First-principles data

Crystal  Symmetry  System  Theory  Remark  net magnetization [Bohr magnetons per atom]
NbRhSb  F-43m  (110) surface, 8.7 Å film  PBEsol  -  0.00
Fe2PVO7  -  thin (010)-oriented layer, thickness ≈ 8 Å, indexed as {11-20} in the underlying hexagonal cell  PBEsol  -  0.73
(100)-oriented CoPdNi2 surface  I-4m2, #119  film 3.6 angstroms in thickness  rMS-RPBEl  -  1.00
(100)-oriented Ti3Co surface  Imm2, #44  film 4.3 angstroms in thickness  r2SCAN  doubtful  0.34
(10-11)-oriented Ta6NbCo6 surface  R-3m, #166  film 4.2 angstroms in thickness  r2SCAN  -  0.44
Hf2Co6B  -  thin (111)-oriented layer, film thickness ~9 Å, plane indexed on the ordered lattice, Fe replacing the outermost Co atoms  r2SCAN  -  0.92
CsVS2  C2/c, #15  -  r2SCAN+SOC  -  0.00
Cr2Co3Ir3  Fmmm, #69  -  r2SCAN+rVV10  doubtful  0.10
WMoVSe6  Cm, #8  2D sheet, 1-layer  BEEF-vdW  -  0.11
(100)-oriented UPS surface  P4/nmm, #129  film 5.6 angstroms in thickness  r2SCAN  -  0.78
(11-20)-oriented Li2UN2 surface  P-3m1, #164  film 5.2 angstroms in thickness  PBEsol+D4  -  0.14
DyHg  Pm-3m, #221  -  HSE06  -  2.46
(110)-oriented Cs2NaCrF6 surface  Fm-3m, #225  film 6.1 angstroms in thickness  LDA+U  -  0.30
TiMnIrZn  -  thin (110)-oriented layer, around 8 angstroms thick, outermost titanium swapped out for zirconium  PBEsol  -  0.64
HoSI  Pmmn, #59  -  LDA  -  1.33
SrCaRuCuO6  R3  -  PBEsol  -  0.10